DFT results

According to DFT-LDA, monoclinic Hf$_7$ZrC$_8$ in C2/m (under 2.5 GPa pressure) has a N(E) within ~0.4 eV of E$_F$ of 0.141 states/eV per atom.